| formula | system | functional | remark | formation energy of the defect with charge q = +1 [eV] |
|---|---|---|---|---|
| interstitial-type O defect near the boundary of non-crystalline Al2O3 on non-crystalline InGaZnO4 | 4.4 Å into the amorphous InGaZnO4 from interface 1, bonded to 2 O at charge +2, bonded to 2 Ga + 1 Zn at charge -2, Fermi level at the VBM of amorphous InGaZnO4, against O2 molecules | HSE06 | one site in one model; its depth differs with its charge; not checked against measurements | -0.10 |